First-principles data

- orthorhombic Al$_{2}$Mg$_{3}$Zn$_{9}$ (Immm): GGA-PBEsol density of states N(E) averaged over approximately E$_{F}$ ± 0.4 eV 0.300 states/eV per atom